DFT results

LAK on r²SCAN geometries run on amorphous phase of In-Ga-Zn-O with 4:1:1 cation stoichiometry, O atom (neighbours Zn at 2.03 Å (which has 5 O), In at 2.05 Å (4 O), In at 2.11 Å (4 O); 2.75 Å from the defect) at an O vacancy holding two H (charge 0; as two H on metals; the missing O was bonded to 4 In; nearest metals In at 2.1 Å, In at 2.2 Å, In at 2.3 Å, In at 2.4 Å and Ga at 3.2 Å) (remark: such values missed their lab check; a learned potential made the glass) finished: quadrupole coupling C_Q of ¹⁷O = 5.37 MHz, field-gradient asymmetry η = 0.34
r²SCAN with semicore states run on amorphous In-Zn oxide (In:Zn = 5:1), O atom (bonded to 4 In at 2.18 to 2.45 Å), defect-free, quenched sample 5 (remark: such values missed their lab check; a learned potential made the glass; the sign means little, as η is near 1) finished: quadrupole coupling C_Q of ¹⁷O = -2.71 MHz
LAK on r²SCAN geometries run on Ga-Zn-O in the amorphous phase (Ga:Zn at. ratio 5:1), O atom (bonded to 3 Ga at 1.88 to 2.01 Å), defect-free, quenched sample 4 (remark: such values missed their lab check; a learned potential made the glass) finished: quadrupole coupling C_Q of ¹⁷O = 5.54 MHz
r2SCAN run on amorphous phase of In-Ga-Zn-O with 1:2:1 cation stoichiometry, O atom (bonded to 2 Ga and 1 Zn; 2.74 Å from the defect) at an O vacancy holding one H (charge +1; as H on metal; the missing O was bonded to 1 In and 2 Ga; nearest metals Ga at 1.7 Å, In at 2.7 Å, Ga at 2.9 Å, Ga at 3.0 Å and Zn at 3.1 Å) (remark: such values missed their lab check; a learned potential made the glass) finished: quadrupole coupling C_Q of ¹⁷O = -4.66 MHz, field-gradient asymmetry η = 0.69
r2SCAN run on amorphous InGaZnO₄ generated with a cooling rate of 270 K/ps, O atom (bonded to 1 In and 2 Ga; 2.39 Å from the defect) at an O vacancy with one H 3.0 Å away (charge -1; as H on metal; the missing O was bonded to 1 In, 1 Ga and 1 Zn; the metals nearest to the vacant site are Zn at 1.6 Å, In at 2.0 Å, Ga at 2.5 Å, Zn at 3.1 Å and Zn at 3.5 Å) (remark: such values missed their lab check; a learned potential made the glass; it may ionize in a larger cell; metals trap two of the electrons, and in HSE06 such forms are almost never as stable as charge +1; includes a lasting rearrangement of the glass) finished: quadrupole coupling C_Q of ¹⁷O = 6.00 MHz, field-gradient asymmetry η = 0.33
r2SCAN run on amorphous phase of In-Ga-Zn-O with 2:3:1 cation stoichiometry, O atom (bonded to 3 In and 1 Zn; 3.09 Å from the defect) at an O vacancy holding two H (charge +2; as one H on metal and a hydroxyl; the missing O was bonded to 1 In and 2 Ga; nearest metals Ga at 1.9 Å, In at 2.1 Å, Ga at 2.5 Å, In at 3.1 Å and Ga at 3.5 Å) (remark: such values missed their lab check; a learned potential made the glass; the sign means little, as η is near 1) finished: quadrupole coupling C_Q of ¹⁷O = -1.55 MHz, field-gradient asymmetry η = 0.94
HSE06 on r²SCAN geometries run on amorphous phase of In-Ga-Zn-O with 1:1:4 cation stoichiometry, O atom (bonded to 1 In, 1 Ga and 2 Zn; 3.58 Å from the defect) at an O vacancy (charge +2; the missing O was bonded to 1 Ga and 2 Zn; nearest metals Zn at 2.1 Å, Zn at 2.3 Å, Ga at 2.9 Å, Zn at 3.1 Å and Zn at 3.2 Å) (remark: such values missed their lab check; a learned potential made the glass) finished: quadrupole coupling C_Q of ¹⁷O = 3.21 MHz
r2SCAN run on amorphous In-Zn oxide (In:Zn = 2:1), O atom (bonded to 3 In and 1 Zn; to 2 In and 1 Zn without the defect; 3.61 Å from the defect) at an O vacancy holding two H (charge +2; as one H on metal and a hydroxyl; the missing O was bonded to 2 In and 2 Zn; nearest metals Zn at 2.2 Å, In at 2.2 Å, Zn at 2.3 Å, In at 2.6 Å and In at 2.9 Å) (remark: such values missed their lab check; a learned potential made the glass; includes a lasting rearrangement of the glass) finished: quadrupole coupling C_Q of ¹⁷O = 3.43 MHz, field-gradient asymmetry η = 0.75
HSE06 on r²SCAN geometries run on amorphous phase of In-Ga-Zn-O with 1:4:1 cation stoichiometry, O atom (bonded to 3 Ga; 2.94 Å from the defect) at interstitial H (charge -1; as a hydroxyl; nearest metals Zn at 2.4 Å, Ga at 2.5 Å, In at 2.6 Å, Zn at 2.7 Å and Zn at 2.7 Å) (remark: such values missed their lab check; a learned potential made the glass; it may ionize in a larger cell; metals trap two of the electrons, and in HSE06 such forms are almost never as stable as charge +1) finished: quadrupole coupling C_Q of ¹⁷O = 5.95 MHz
HSE06 on r²SCAN geometries run on amorphous In-Ga oxide (In:Ga = 2:1), O atom (bonded to 3 In and 1 Ga; 2.37 Å from the defect) at interstitial H (charge -1; as a hydroxyl; nearest metals In at 2.1 Å, In at 2.4 Å, In at 2.4 Å, In at 2.7 Å and In at 2.8 Å) (remark: such values missed their lab check; a learned potential made the glass; the structure isn't a minimum in HSE06; it may ionize in a larger cell; metals trap two of the electrons, and in HSE06 such forms are almost never as stable as charge +1) finished: quadrupole coupling C_Q of ¹⁷O = 2.98 MHz
r²SCAN with semicore states run on amorphous Ga₂O₃, O atom (bonded to 3 Ga at 1.84 to 2.13 Å) (the lower in coupling of 2 such), defect-free, quenched sample 7 (remark: such values missed their lab check; a learned potential made the glass; the sign means little, as η is near 1) finished: quadrupole coupling C_Q of ¹⁷O = -5.15 MHz
r2SCAN run on Ga-Zn-O in the amorphous phase (Ga:Zn at. ratio 1:1), O atom (bonded to 1 Ga and 3 Zn; 3.65 Å from the defect) at an O vacancy with one H 2.2 Å away (charge -1; as H on metal; the missing O was bonded to 1 Ga and 3 Zn; the metals nearest to the vacant site are Zn at 1.5 Å, Zn at 1.9 Å, Zn at 2.1 Å, Ga at 2.3 Å and Ga at 3.4 Å) (remark: such values missed their lab check; a learned potential made the glass; the structure isn't a minimum in HSE06; metals trap two of the electrons) finished: quadrupole coupling C_Q of ¹⁷O = 3.06 MHz, field-gradient asymmetry η = 0.86
r²SCAN with semicore states run on Ga-Zn-O in the amorphous phase (Ga:Zn at. ratio 1:5), O atom (bonded to 4 Zn at 1.96 to 2.03 Å), defect-free, quenched sample 4 (remark: such values missed their lab check; a learned potential made the glass) finished: quadrupole coupling C_Q of ¹⁷O = 3.39 MHz
LAK on r²SCAN geometries run on Ga-Zn-O in the amorphous phase (Ga:Zn at. ratio 1:2), O atom (bonded to 2 Ga and 2 Zn; 1.85 Å from the defect) at an O vacancy holding one H (charge -1; as H on metal; the missing O was bonded to 3 Ga; nearest metals Ga at 1.5 Å, Ga at 1.9 Å, Ga at 2.0 Å, Zn at 2.5 Å and Zn at 3.4 Å) (remark: such values missed their lab check; a learned potential made the glass; it may ionize in a larger cell; metals trap two of the electrons, and in HSE06 such forms are almost never as stable as charge +1) finished: quadrupole coupling C_Q of ¹⁷O = 2.57 MHz
r2SCAN run on amorphous phase of In-Ga-Zn-O with 2:1:2 cation stoichiometry, O atom (bonded to 1 In, 1 Ga and 1 Zn; 3.14 Å from the defect) at interstitial H (charge -1; as H on metal; nearest metals In at 1.8 Å, In at 2.2 Å, Ga at 2.7 Å, Zn at 2.8 Å and Ga at 2.9 Å) (remark: such values missed their lab check; a learned potential made the glass; usually not the lowest form at this charge) finished: quadrupole coupling C_Q of ¹⁷O = 4.16 MHz, field-gradient asymmetry η = 0.51
LAK on r²SCAN geometries run on In-Ga-O in the amorphous phase (In:Ga at. ratio 1:2), O atom (neighbours Ga at 1.82 Å (which has 4 O), Ga at 1.87 Å (4 O), In at 2.15 Å (5 O); 2.58 Å from the defect) at an O vacancy holding one H (charge +1; as H on metal; the missing O was bonded to 2 In and 2 Ga; nearest metals Ga at 1.9 Å, In at 2.1 Å, In at 2.3 Å, Ga at 2.5 Å and Ga at 3.7 Å) (remark: such values missed their lab check; a learned potential made the glass; the structure isn't a minimum in HSE06) finished: quadrupole coupling C_Q of ¹⁷O = 5.22 MHz, field-gradient asymmetry η = 0.38